{"formula": "LaSc3Se6", "sg": "P21/m", "xc": "derived from AMSET without the carriers' screening of phonons (r²SCAN's bands fitted to HSE06's, with spin-orbit coupling), and from the phonons' Boltzmann equation (r²SCAN)", "peak n-type ZT at 600 K with the lattice thermal conductivity scaled from 300 K": 0.179}
{"formula": "Cd2 S4 Si1", "sg": "I-4", "case": "temperature: 300", "xc": "derived from AMSET without the carriers' screening of phonons (r²SCAN's bands fitted to HSE06's, with spin-orbit coupling), and from the phonons' Boltzmann equation (r²SCAN)", "peak n-type ZT at 600 K with the lattice thermal conductivity scaled from 300 K": 0.076}
{"formula": "SrBi2Te4", "sg": "R-3m", "xc": "derived from AMSET without the carriers' screening of phonons (r²SCAN's bands fitted to HSE06's, with spin-orbit coupling), and from the phonons' Boltzmann equation (r²SCAN+rVV10)", "peak n-type ZT at 600 K with the lattice thermal conductivity scaled from 300 K": 0.177}
{"formula": "Cs1 Te3 Y1 Zn1", "sg": "Cmcm", "xc": "derived from AMSET without the carriers' screening of phonons (r²SCAN's bands fitted to HSE06's, with spin-orbit coupling), and from the phonons' Boltzmann equation (r²SCAN+rVV10)", "peak n-type ZT at 600 K with the lattice thermal conductivity scaled from 300 K": 0.431}
{"formula": "Ag2 Ge1 Mg1 Se4", "sg": "I-4", "xc": "derived from AMSET without the carriers' screening of phonons (r²SCAN's bands fitted to HSE06's, with spin-orbit coupling), and from the phonons' Boltzmann equation (r²SCAN)", "peak n-type ZT at 600 K with the lattice thermal conductivity scaled from 300 K": 0.67}
{"formula": "PSe2", "sg": "P21", "xc": "derived from AMSET without the carriers' screening of phonons (r²SCAN's bands fitted to HSE06's, with spin-orbit coupling), and from the phonons' Boltzmann equation (r²SCAN+rVV10)", "peak n-type ZT at 600 K with the lattice thermal conductivity scaled from 300 K": 1.187}
{"formula": "cobalt antimony sulfide (CoSbS)", "sg": "P2_13", "xc": "derived from AMSET without the carriers' screening of phonons (r²SCAN's bands fitted to HSE06's, with spin-orbit coupling), and from the phonons' Boltzmann equation (r²SCAN+rVV10)", "peak n-type ZT at 600 K with the lattice thermal conductivity scaled from 300 K": 0.447}
{"formula": "Ag1 Al1 Hg2 Te4", "sg": "I-42m", "xc": "derived from AMSET without the carriers' screening of phonons (r²SCAN's bands fitted to HSE06's, with spin-orbit coupling), and from the phonons' Boltzmann equation (r²SCAN+rVV10)", "peak n-type ZT at 600 K with the lattice thermal conductivity scaled from 300 K": 0.569}
{"formula": "half-Heusler TiPdSn", "xc": "derived from AMSET without the carriers' screening of phonons (r²SCAN's bands fitted to HSE06's, with spin-orbit coupling), and from the phonons' Boltzmann equation (r²SCAN)", "peak n-type ZT at 600 K with the lattice thermal conductivity scaled from 300 K": 0.436}
{"formula": "Ag2 Ge1 Mg1 S4", "sg": "Pc", "case": "temperature: 600, bands: hse06, carriers: electrons, doping: 19", "xc": "derived from AMSET without the carriers' screening of phonons (r²SCAN's bands fitted to HSE06's, with spin-orbit coupling), and from the phonons' Boltzmann equation (r²SCAN)", "peak n-type ZT at 600 K with the lattice thermal conductivity scaled from 300 K": 0.5}
{"formula": "monoclinic Cu2SiS3", "xc": "derived from AMSET without the carriers' screening of phonons (r²SCAN's bands fitted to HSE06's, with spin-orbit coupling), and from the phonons' Boltzmann equation (r²SCAN+rVV10)", "peak n-type ZT at 600 K with the lattice thermal conductivity scaled from 300 K": 0.231}
{"formula": "La2 O5 Sr2", "sg": "Cmce", "xc": "derived from AMSET without the carriers' screening of phonons (r²SCAN's bands fitted to HSE06's, with spin-orbit coupling), and from the phonons' Boltzmann equation (r²SCAN)", "peak n-type ZT at 600 K with the lattice thermal conductivity scaled from 300 K": 0.076}